Calculated properties

## MnPt<sub>3</sub>O<sub>8</sub>, neutral O vacancy (next to 1 Mn and 2 Pt) in a sheet, 36-atom host supercell
DFT (r2SCAN) results
remark: not the ground state
valence band maximum below the vacuum level: 7.40 eV

## (100)-oriented AgCd<sub>2</sub>GaS<sub>4</sub> surface (I-42m), 14.4 Å slab
HSE12 results
valence band maximum below the vacuum level: 7.17 eV